First-principles data

BCr2 (I4/mcm, #140) by PBEsol → calculated band gap 0.00 eV; vs experiment: band gap = 0 eV (tetragonal, metallic, no gap)
C9FSi9 (P-3m1, #164) by HSE06 → calculated band gap 2.23 eV
Hf2N4Zr (Cmcm, #63) by HSE06 → calculated band gap 0.74 eV
GaTiF7 (P3121) by HSE06 → calculated band gap 6.70 eV
Si2Se3S (C2) by HSE06 → calculated band gap 3.36 eV
Bi5GdGe6Te15 (P31m, #157) by HSE06 → calculated band gap 1.28 eV
CuZnAl2GeSi2BN8 (Pc) by HSE06 → calculated band gap 3.65 eV
Li2CdSiSe4 (Pmn21) by HSE06 → calculated band gap 3.03 eV
Ag6Cu32K (P-3m1, #164) by r2SCAN → calculated band gap 0.00 eV
CoTh (R-3m, #166) by r2SCAN+rVV10 → calculated band gap 0.00 eV
Hf5O32Pb3Si8 (P-4m2, #115) by r2SCAN+rVV10 → calculated band gap 2.05 eV
Au2CHgO4 (P1, #1) by HSE06 → calculated band gap 2.48 eV
Sr7CuPd8F48 (P-1) by HSE06 → calculated band gap 3.63 eV
Li7Nb9O18 (Cm) by r2SCAN → calculated band gap 0.54 eV
LiNiScSn (F-43m, #216) by HSE06 → calculated band gap 0.61 eV
Cs2MgI2Br2 (I4/mmm) by HSE06 → calculated band gap 3.95 eV